{"compound": "amorphous phase of InGaZnO4 (270 K/ps quench)", "system": "O atom (bonded to 1 In, 1 Ga and 2 Zn; 3.58 Å from the defect) at an O vacancy (charge 0; the missing O was bonded to 1 In, 1 Ga and 2 Zn; nearest metals Ga at 1.7 Å, In at 1.8 Å, Zn at 2.5 Å, Zn at 2.6 Å and Ga at 3.4 Å)", "method": "LAK on r2SCAN geometries", "remark": "such values missed their lab check; a learned potential made the glass", "quadrupole coupling C_Q of ¹⁷O [MHz]": -1.56}